Relaxed structures from a DFT study of the gas-phase abstraction Cu(Me-amd) + OH → Cu(CH3NC(CH3)NCH2) + H2O; Me-amd: N,N'-dimethylacetamidinate

They can include metastable forms and fragments. Learned potentials proposed many of the starting structures.

The reactants' complex (4 C, 1 Cu, 10 H, 2 N and 1 O atoms, doublet), relaxed in ωB97X-D3(BJ):
18
pbc="F F F"
Cu 0.85 0.41 1.781
C -1.17 -1.963 0.87
H -1.101 -2.356 1.894
H -0.863 -2.775 0.186
H -2.234 -1.736 0.678
N -0.324 -0.798 0.761
C -0.171 -0.063 -0.329
C -0.826 -0.315 -1.659
H -1.388 0.576 -1.975
H -1.509 -1.173 -1.625
H -0.055 -0.505 -2.422
N 0.653 0.949 -0.098
C 1.002 1.945 -1.081
H 1.713 2.656 -0.638
H 1.487 1.506 -1.973
H 0.126 2.527 -1.426
O 1.485 0.761 3.408
H 2.324 0.354 3.646
